With HSE06+D3(BJ), we obtain for P incorporated on the Se sublattice (P_Se) (site 6 of 6) in TaW3Se6Te2 (P3m1, trigonal) (1 of 18 replaced) (remark: doubtful: the cell isn't fully relaxed) a density of states within about 0.4 eV of the Fermi energy of 0.262 states/eV per atom.
Calculations on Nb substituting for Cr in CrCo3 (Pm-3m) (1 in 8) with MS1 yield a density of states within about 0.4 eV of the Fermi energy of 0.784 states/eV per atom, a spin polarization P close to the Fermi level of -17.14 % and a largest atomic spin magnetic moment of 1.309 Bohr magnetons.
Calculations on Ba2NiSbO6 (Fm-3m, cubic) with DFT-LDA yield a density of states within about 0.4 eV of the Fermi energy of 0.455 states/eV per atom.
Calculations on YRhGa (Pnma) with r2SCAN+SOC yield a density of states within about 0.4 eV of the Fermi energy of 0.562 states/eV per atom.
Calculations on a neutral Pd vacancy (site 3 of 4) in CaZr2Pd9 (P4/mmm) (24-atom cell) with hybrid DFT (HSE06) yield a density of states within about 0.4 eV of the Fermi energy of 0.218 states/eV per atom.
Calculations on a neutral Zr-on-Hf antisite defect (Zr_Hf) in Hf3Zr3IrSb2 (P31m, trigonal) (27-site supercell) with vdW-DF3-opt1 yield a density of states within about 0.4 eV of the Fermi energy of 0.781 states/eV per atom.
Calculations on Pd incorporated on the Pt sublattice (Pd_Pt) in SrPtAl6 (P4/mmm, tetragonal) (1 of 4 replaced) with DFT (PBEsol) yield a density of states within about 0.4 eV of the Fermi energy of 0.296 states/eV per atom.
Calculations on a neutral In-on-Ag antisite in La3RhAg2In3 (P31m) (27-atom cell) with DFT (r2SCAN) yield a density of states within about 0.4 eV of the Fermi energy of 0.781 states/eV per atom.
Calculations on a neutral Mo vacancy (V_Mo) (site 2 of 3) in WMo3N2 (P-4m2, tetragonal) (24-site supercell) with mBEEF yield a density of states within about 0.4 eV of the Fermi energy of 0.520 states/eV per atom.
With DFT-LDA, we obtain for a neutral In-on-Ti antisite defect (In_Ti) (6-fold site) in Ti3InN2 (P63/mmc, hexagonal) (48-site supercell) a density of states within about 0.4 eV of the Fermi energy of 0.544 states/eV per atom.
With HISS, we obtain for a neutral Ag-on-Au antisite defect (Ag_Au) (site 2 of 2) in Au6AgSn (P-6m2, hexagonal) (24-site supercell) (remark: doubtful) a density of states within about 0.4 eV of the Fermi energy of 0.216 states/eV per atom.
Calculations on Ta incorporated on the Nb sublattice (Ta_Nb) in NbW2Mo (Fm-3m, cubic) (25% Ta-doped) with DFT-LDA yield a density of states within about 0.4 eV of the Fermi energy of 0.426 states/eV per atom.
With OFR2, we obtain for La4Ge2As (I-42d, tetragonal) a density of states within about 0.4 eV of the Fermi energy of 0.743 states/eV per atom.
With DFT (PBEsol), we obtain for Y2HfP3 (C2/m, monoclinic) a density of states within about 0.4 eV of the Fermi energy of 0.261 states/eV per atom.
With DFT (r2SCAN), we obtain for Ni incorporated on the Fe sublattice (Ni_Fe) in Hf4FePt (P4/mcc, tetragonal) (1 of 4 replaced) a density of states within about 0.4 eV of the Fermi energy of 0.987 states/eV per atom.
Calculations on a neutral Mo vacancy in V3Mo3Sn2 (R32) (32-atom cell) with hybrid DFT (HSE06) yield a density of states within about 0.4 eV of the Fermi energy of 0.491 states/eV per atom.